Calculated properties

Crystal & System & Functional & Remark & Result \\
\hline
gaseous Ir(dmae) & name: (2-dimethylaminoethoxo)iridium & ωB97M-V without VV10//ωB97X-D3(BJ) & - & permanent dipole moment 4.89 D \\
3-layer MoS$_{2}$ slab with the stacking sequence AbA BcB AbA & sites lettered from the bottom, anions in capitals & r2SCAN+rVV10 & not checked against measurements & mean electrostatic potential at the atomic positions in layer 2 referenced to that in layer 1 (bottom layer counted first) -45.8 mV; 2D electron density gained by layer 2 from layer 1 beneath it 1.69 ×10¹² cm⁻²; mean electrostatic potential at the atomic positions in layer 3 referenced to that in layer 2 (bottom layer counted first) 45.8 mV; 2D electron density gained by layer 3 from layer 2 beneath it -1.69 ×10¹² cm⁻² \\
layer of P adatoms on the (110) surface of NiAl with mixed Al-Ni termination & 0.94 nm² cell & r2SCAN+rVV10//rev-vdW-DF2 & not checked against measurements & ΔE$_{f}$ per adsorbate at 14.9 nm^-2 vs. PH$_{3}$(g) and H$_{2}$(g), mean -0.52 eV; ΔE$_{f}$ per adsorbate at 17.0 nm^-2 vs. PH$_{3}$(g) and H$_{2}$(g), mean -0.46 eV \\
atomic Cl on the Ir(100) surface & 1.7 Cl atoms/nm², most stable site & rev-vdW-DF2 & this method missed its lab check on pure metals; the real surface reconstructs, unlike this one & adsorption energy (Cl taken from gaseous HCl minus ½ H2, negative if exothermic) -1.26 eV \\
gas-phase dissociative ionization e⁻ + n-C5H12 → CH3CH2CH2CH2CH2 + H⁺ + 2 e⁻ & parent molecule: pentane & r2SCAN-D4//ωB97X-D3(BJ) & - & thermodynamic threshold (T = 0 K) 17.68 eV \\
gaseous Y(SMe)3 & name: tris(methanethiolato)yttrium & PBE0-D3(BJ)//ωB97X-D3(BJ) & not checked against measurements & vertical IP 8.29 eV; IP_ad 7.81 eV; electron affinity (vertical) 0.84 eV; EA_adiab 0.97 eV; vertical detachment energy of the anion 1.14 eV \\
clean molybdenum (110) surface & ordered monolayer of the phosphonic acid C11H25O3P (R-PO(OH)2 → RPO3H* + ½ H2, R = undecyl), 3.58 molecules per nm², 1 per cell & r2SCAN+rVV10 on rev-vdW-DF2 geometries & not checked against measurements & per-molecule reaction energy ΔE$_{r}$ (from the uncoated surface and gaseous reactant, ΔE$_{r}$ < 0 favorable) -3.66 eV; φ (uncoated substrate) 4.76 eV \\
amorphous layers of HfO$_{2}$ and SiO$_{2}$ between TiN(001) contacts with 1.7 × 10¹⁴ cm⁻² of additional oxygen & added Ti atom (bonded to 5 O at 1.92 to 2.14 Å and 1 N at 2.00 Å; 2.1 Å into the amorphous HfO2 from the electrode's outer plane) at Ti on Hf's site (2.1 Å into the amorphous HfO2 from the electrode's outer plane) in a stack & LAK ΔSCF on r2SCAN geometries & atoms' shifts narrowly missed their lab check; one small model of the interface; includes a wider rearrangement of the stack; a final state screened by an electron from the metal, up to 1 eV under the poorly screened one & Ti 2p3/2 CEBE (zero at E$_{F}$, scale calibrated to one measured line) 455.87 eV; Ti 2p XPS peak shift on the binding-energy scale, measured from the mean position inside the defect-free electrode 0.87 eV \\
clean Ge(001)-(2×1) under −1.5% biaxial strain & reaction Si2H6(g) → Si2H5* + H* (dissociative adsorption) at the two atoms of one dimer (bare Ge and bare Ge), 2.48 nm² cell & r2SCAN+rVV10 & - & TS distance between the Si and Ge atoms that become bonded 2.77 angstrom; TS distance between the H and Ge atoms that become bonded 1.68 angstrom; d(Si–H) at the TS (bond cleaved) 1.77 angstrom; lower bound on the imaginary mode frequency at the first-order saddle point 221 cm-1 \\
the reaction CH3NHCCH2* → CH2CNHCH2* + H* on Co/Si-terminated CoSi(100) & - & optB88-vdW//rev-vdW-DF2 & the same calculation in rev-vdW-DF2 missed its lab check & activation energy from the adsorbed reactant 1.04 eV \\
vacuum-separated ZrO$_{2}$ (112) slab containing 4 cation planes and constructed from the tetragonal structure (space group P42/nmc) & indexed on a 3.6 × 3.6 × 5.2 Å cell, bare & LDA on r2SCAN+rVV10 geometries & not checked against measurements & energy of the parent bulk crystal relative to the bulk monoclinic (P21/c) phase 54.7 meV per cation \\
bare (001) surface of C54-TiSi$_{2}$ & surface Si atom (bonded to 2 Si and 4 Ti, and to W of the adsorbate; 0.2 Å below the adsorbate-free surface's top heavy atom; one of 2 alike) beside intact adsorbed WF6, coverage 0.64 per nm² & r2SCAN on r2SCAN+rVV10 geometries & the thin slab distorts; the surface is metastable, as it has a lower form; at best metastable, as a reacted form is lower & Bader charge on Si in the ground state -0.40 e; Bader charge on Si in the core-hole state, including the charge of the hole -1.06 e \\
N on Mo's site in free-standing monolayer MoSi2N4 & - & rev-vdW-DF2 & not checked against measurements & formation energy when neutral (from N2 gas and bcc Mo) 9.88 eV \\
the aqueous oxidation of the Si-H bond of Si(GeH3)(SiH3)(OH)-H (a cluster model of SiGe) by H2O2 & 3 further explicit waters, etchant at 1 mol/L, multistep oxidation & ωB97M-V/C-PCM//B3LYP-D4 & this method missed its lab check & free energy of the pre-reaction complex with respect to the isolated reactants at 25 °C 25.5 kJ/mol; free energy ΔG of the reaction intermediate referenced to infinitely separated reactants (adduct, 25 °C) 81.8 kJ/mol; ΔG‡ of TS2 for H transfer with O–H formation, Si–H cleavage and O–O cleavage at 25 °C, measured from the separated reactants 130.4 kJ/mol; G$_{rel}$ of the product complex (25 °C, reference: infinitely separated reactants) -422.8 kJ/mol \\
amorphous InGaZnO4 of low density (4.75 g/cm³) & In atom (bonded to 4 O; 3.74 Å from the defect) at an O vacancy holding one H (charge -1; as H on metal; the missing O was bonded to 1 Ga and 3 Zn; nearest metals Ga at 1.7 Å, Zn at 1.8 Å, Zn at 2.1 Å, Ga at 3.7 Å and In at 3.7 Å) & LAK on r2SCAN geometries & such values missed their lab check, which had only other elements; a learned potential made the glass; it may ionize in a larger cell; metals trap two of the electrons, and in HSE06 such forms are almost never as stable as charge +1 & quadrupole coupling constant C_Q of ¹¹⁵In -178 MHz \\
Al(N(CH$_{3}$)$_{3}$)* → Al* + N(CH$_{3}$)$_{3}$* on the W(110) surface & - & harmonic transition-state theory on r2SCAN+rVV10//rev-vdW-DF2 & the same calculation in rev-vdW-DF2 missed its lab check on barriers; the barrier may be too low, as DFT didn't follow the whole path & log10 k$_{fwd}$ (s⁻¹) at 200 °C 1.1; log10 k$_{fwd}$ (s⁻¹) at 300 °C 3.2; log10 k$_{fwd}$ (s⁻¹) at 400 °C 4.7; log10 of the reverse reaction rate per site in s⁻¹ at unit coverages and 300 °C 6.9 \\